formula  space group  system  method  remark  result
CoI₃  R3̄, #148  -  TM  -  hole conductivity effective mass (directional harmonic mean) 0.826 m₀
K2AgAuC4  Pmmm  -  hybrid DFT (HSE06)  doubtful  hole conductivity effective mass (directional harmonic mean) 0.757 m₀
Hf₄ZrS₄Se₆  Cm, #8  -  r2SCAN+D3(BJ)  -  hole conductivity effective mass (directional harmonic mean) 0.296 m₀
CsLiCdO₂  C2/m, #12  -  DFT (r2SCAN)  doubtful  hole conductivity effective mass (directional harmonic mean) 2.300 m₀
Sr₂MgS₂I₂  I4/mmm, #139  -  DFT (r2SCAN)  -  hole conductivity effective mass (directional harmonic mean) 0.763 m₀; polycrystalline shear modulus in the Voigt-Reuss-Hill approximation 19.82 GPa; polycrystalline Young's modulus (Hill) 50.53 GPa; elastic constant C11 77.37 GPa; elastic constant C12 30.39 GPa; elastic constant C13 19.33 GPa
SrMnF₆  R3̄m, #166  -  DFT (PBEsol)  doubtful  hole conductivity effective mass (directional harmonic mean) 5.119 m₀
Ba2AuP  R-3m  -  r2SCAN+D3(BJ)  doubtful  hole conductivity effective mass (directional harmonic mean) 1.282 m₀
Ag₂SiSTe₂  Cmc2₁, #36  -  DFT (PBEsol)  -  hole conductivity effective mass (directional harmonic mean) 0.534 m₀; median optical transition energy 3.215 eV
Hf2CN4  P-3m1  -  optB88-vdW  -  hole conductivity effective mass (directional harmonic mean) 1.482 m₀; polycrystalline shear modulus in the Voigt-Reuss-Hill approximation 32.74 GPa; polycrystalline Young's modulus (Hill) 92.45 GPa; elastic constant C11 233.1 GPa; elastic constant C12 153.9 GPa
BaSrMg₄Ti₄O₁₄  Cm, #8  -  optPBE-vdW  doubtful  hole conductivity effective mass (directional harmonic mean) 1.898 m₀
ZrS₂Br₂  P1̄, #2  isolated sheet, 1L nanosheet  rev-vdW-DF2  -  hole conductivity effective mass (directional harmonic mean) 6.457 m₀
BaSr₃In₂Ga₂O₁₀  P1, #1  -  DFT (PBEsol)  doubtful  hole conductivity effective mass (directional harmonic mean) 0.715 m₀
RbCdBiBrCl₅  P1, #1  -  DFT (PBEsol)  doubtful  hole conductivity effective mass (directional harmonic mean) 6.073 m₀
Ge2SeTe  R3m  -  vdW-DF-cx  -  hole conductivity effective mass (directional harmonic mean) 0.311 m₀
La₄In₃GaO₁₂  P1̄, #2  -  DFT (PBEsol)  doubtful  hole conductivity effective mass (directional harmonic mean) 2.570 m₀
CsSnFBr₂  P2₁/m, #11  -  optB88-vdW  doubtful  hole conductivity effective mass (directional harmonic mean) 1.308 m₀